r2SCAN gives orthorhombic Ti3Pt3Ge2Si (Imm2, #44) (biaxial ε∥ = +0.8%, (001) plane) a reciprocal of the direction-averaged inverse hole effective mass of 0.665 m0, an E_strain of 1.340 meV/atom and an average in-plane stress (tensile positive) of 1.646 GPa.

MS1 gives rhombohedral sodium trichloride (R-3m, #166) (ε_[1-100] = +1%, uniaxial) (remark: doubtful: the cells may differ in a second way, such as a distortion that only some of them made, so their differences needn't come from the stated change) a reciprocal of the direction-averaged inverse hole effective mass of 2.305 m0, an E_strain of -0.288 meV/atom and a stress along the uniaxial loading direction (positive for tension) of -0.070 GPa.

TASK predicts that cubic MgBe3Se4 (P-43m, #215) (biaxial ε∥ = +3%, (001) plane) has a reciprocal of the direction-averaged inverse hole effective mass of 0.531 m0.

PBEsol predicts that trigonal GaAlSb2 (P3m1, #156) (remark: doubtful: the gap is so narrow that the bands may be inverted) has a reciprocal of the direction-averaged inverse hole effective mass of 0.092 m0.